Calculated properties

La3Cu3Sb4 in I-43d was studied in derived from HSE06, and from the study of doping limits (r2SCAN, against HSE06's band edges), where its energy difference between the n-type and p-type doping limits equals 1.03 eV.
MnGa3Nb11WO36 in P1 was studied in r2SCAN meta-GGA (remark: the magnetic order is undecided), where its largest atomic magnetic moment equals 4.14 Bohr magnetons, its Js equals 0.09 T and its E(lowest non-FM order) − E(FM) equals 0.0 meV per magnetic atom.
Within r2SCAN meta-GGA, the (312) surface of LiTa3Os4 in P4/mmm is found to have a work function φ of 4.06 eV.
KAlTa4Te4 in P4/m was studied in r2SCAN+rVV10, where its crystallographic density Dx equals 5.76 g cm⁻³, its energy relative to competing phases equals -2 meV/atom, its E_coh equals 5.35 eV atom⁻¹ and its total DOS at the Fermi energy equals 0.08 per eV per atom.
The (111) surface plane of HfCo5 in F-43m was studied in r2SCAN meta-GGA, where its surface energy equals 2.47 J/m^2.
Within r2SCAN meta-GGA, TaFeB in P-62m is found to have a largest atomic magnetic moment of 1.64 Bohr magnetons, a Js of 0.12 T, a spin polarization ratio at the Fermi energy (absolute value) of 28 % and an E(lowest non-FM order) − E(FM) of -107 meV per magnetic atom.
Within HSE06 hybrid DFT, BaSrAlNbO6 in F-43m is found to have a calculated band gap Eg of 4.50 eV.
Ba2ScInTe5 in Cmc21 was studied in r2SCAN+rVV10, where its crystallographic density Dx equals 5.61 g cm⁻³, its energy relative to competing phases equals 6 meV/atom and its E_coh equals 4.11 eV atom⁻¹.
Within r2SCAN meta-GGA, Tl3Hf7TaSb4S24 in P312 is found to have an energy relative to competing phases of 22 meV/atom.
La3GeN in Cmcm was studied in r2SCAN+rVV10, where its net magnetic moment μ equals 0.00 Bohr magnetons per atom.
Within r2SCAN meta-GGA, Si39C41 in I-4 is found to have a formation energy from the elements of -0.25 eV atom⁻¹.
Within r2SCAN meta-GGA, Fe7Ni2 in P-3m1 is found to have a calculated band gap Eg of 0.00 eV.
The (101) surface plane of RbK2Ta(O2)4 in I-42m was studied in band alignment in G0W0 (on r2SCAN's bands) (remark: about 1.9 eV more on a face of like energy), where its E_vac − E_VBM (G0W0, lowest-energy surface) equals 6.17 eV and its electron affinity χ at the G_0W_0 level equals -0.67 eV.
Within GW (G₀W₀@r2SCAN), TlAuS2 in P4/mbm (start: r²SCAN) is found to have a calculated band gap Eg of 0.98 eV.
Within r2SCAN meta-GGA, neutral V_{Ba} in Ba6Pt5Te16 in C2/m (Ba-rich) is found to have a formation energy E_f of 5.21 eV.
Within r2SCAN+U, CrTa16Mo7O48 in Cm is found to have a crystallographic density Dx of 8.53 g cm⁻³ and an energy relative to competing phases of 134 meV/atom.